DFT results

HSE06 gives chlorine in an interstitial position (Cl_{i}) in alpha-tin(II) oxide a nearest-neighbor Cl-Sn distance (charge state +1) of 2.32 angstrom.